Ag-Cu-Zn compound Ag6Cu2Zn [Fmmm]
functional: HSE12s
N(E) within ~0.2 eV of E_F: 0.246 states/eV per atom

tungsten telluride WTe3 [Cmcm], +1.8% [001]/[100] shear strain
functional: DFT-HSE06
N(E) within ~0.2 eV of E_F: 0.248 states/eV per atom

Ga5Bi2AsSb2 [I-4m2]
functional: DFT-r2SCAN
N(E) within ~0.2 eV of E_F: 0.018 states/eV per atom

Co-Pd compound Co3Pd5 [P4/mmm], -3% equibiaxial strain in (001)
functional: DFT-r2SCAN
N(E) within ~0.2 eV of E_F: 0.695 states/eV per atom
spin polarisation of the electronic states near the Fermi level: -55.91 %
largest single-site spin moment (m_max): 2.201 μB
orbital magnetic moment μ_L of the most magnetic species: 0.095 μB
average in-plane stress (σ_xx + σ_yy)/2 (tensile > 0): -9.320 GPa

Ti-Rh-In compound Ti3Rh2In3 [P-62m]
functional: DFT (LDA)
N(E) within ~0.2 eV of E_F: 0.622 states/eV per atom

potassium lanthanum phosphide KLaP [Imm2], at 6 GPa
functional: WC
N(E) within ~0.2 eV of E_F: 0.580 states/eV per atom

α-ditantalum carbide, -1.5% equibiaxial strain in (11-20)
functional: TASK
N(E) within ~0.2 eV of E_F: 0.215 states/eV per atom

TaRuNiPt [Pmmm]
functional: BEEF-vdW
N(E) within ~0.2 eV of E_F: 0.818 states/eV per atom
mean magnitude of the group velocity on the Fermi surface: 2.677 10⁵ m/s

GaB2As2Sb [Imm2], +1% biaxial strain in the (100) plane, other dimensions held
functional: mTASK
N(E) within ~0.2 eV of E_F: 0.043 states/eV per atom

NpSb [P4/mmm]
functional: DFT-HSE06
remark: doubtful: it relaxed to a cell whose proportions differ from the given one's by over 8%
N(E) within ~0.2 eV of E_F: 0.484 states/eV per atom
spin polarisation of the electronic states near the Fermi level: 44.68 %
Voigt–Reuss–Hill shear modulus: 30.51 GPa
Young's modulus E in the Hill approximation: 79.14 GPa
elastic stiffness constant C11: 113.1 GPa
elastic stiffness constant C12: 46.68 GPa

cobalt gallium germanide CoGaGe [P4/nmm], -1.2% equibiaxial strain in (001)
functional: DFT-PBEsol
N(E) within ~0.2 eV of E_F: 0.435 states/eV per atom
spin polarisation of the electronic states near the Fermi level: 25.71 %
largest single-site spin moment (m_max): 0.450 μB
E_MCA (positive: easy axis, negative: easy plane): 0.016 meV per atom
magnetocrystalline anisotropy energy density (positive for an easy axis): 0.184 MJ/m³
orbital magnetic moment μ_L of the most magnetic species: 0.025 μB

AuSi4P2 [C2/m]
functional: optB88-vdW
N(E) within ~0.2 eV of E_F: 0.267 states/eV per atom

Ni-Sn compound Ni3Sn [P63/mmc]
functional: DFT (LDA)
N(E) within ~0.2 eV of E_F: 0.597 states/eV per atom

Lu3PBi2 [P-3m1], -0.75% equibiaxial strain in (0001)
functional: revTPSS
N(E) within ~0.2 eV of E_F: 0.232 states/eV per atom

HfZr3Ni2Ge2Si2 [Cm], at 10 GPa
functional: DFT-HSE06
N(E) within ~0.2 eV of E_F: 0.402 states/eV per atom

Zr-Cu compound Zr4Cu [C2/m]
functional: DFT-PBEsol
N(E) within ~0.2 eV of E_F: 1.079 states/eV per atom